Compound  Space group  Functional  Lowest q = 0 optical phonon frequency ν_opt (minus sign if imaginary) [1/cm]
Ti2S  P63/mmc, no. 194  rev-vdW-DF2  122.5
CaLiZrIn  F-43m, no. 216  HSE06  125.6